Calculated properties

Q: What does DD-RSH-CAM give for Be on B's site in h-BN [P63/mmc] (remark: a lower state may be missing; this method missed its lab check)?
A: The (+1/0) charge transition level above the VBM is 0.39 eV, the (+1/0) charge transition level below the CBM is 6.34 eV, the (0/-1) charge transition level above the VBM is 1.49 eV and the (0/-1) charge transition level below the CBM is 5.24 eV.
Experimentally, BN (zinc blende, F-43m) has a defect level above the valence band of 0.3 eV (for Be, acceptor, activation energy, electrical measurements).

Q: What does PBEsol ΔSCF on r²SCAN+rVV10 geometries give for an O atom (in ClMoO2; bonded to Mo, and to Hf of the surface) of the adsorbed product of the step O-H* + MoO2Cl2 → O-MoO2Cl* + HCl on hydroxylated monoclinic HfO2(001), with 7.6 bridging OH per nm² (coverage 0.95 per nm²) (remark: its lab check passed, but had no case like this; the product may have lower forms)?
A: The EB(O 1s) (adsorbate-free surface E_vac = 0, calibrated to one experimental line) is 536.10 eV and the XPS chemical shift of O 1s from the substrate component is 0.70 eV.

Task: estimate the PBEsol on rescaled r²SCAN geometries result for cleavage through a sheet of Sc on Cu sites in the (111) plane of Cu (copper) [Fm-3m, cubic] (1 Sc per 4 primitive in-plane unit cells (planar density 4.52 × 10¹⁴ cm⁻²), electrically neutral cell, fracture plane between layers initially 2.06 Å apart) (remark: the same calculation in r2SCAN missed its lab check).
Answer: change in relaxed cleavage energy per scandium atom (energy of segregation from the crystal to the cleaved surface, negative means embrittlement) -0.83 eV and change in relaxed work of separation ΔW_sep/W_sep,0 relative to the pure crystal -18.5 %

Q: What does r²SCAN-D4//ωB97X-D3(BJ) give for the gas-phase dissociative ionization e⁻ + SiMe2(OH) → SiMe(OH)⁺ + CH3 + 2 e⁻ (remark: not checked against measurements)?
A: The 0 K thermochemical threshold energy is 10.24 eV.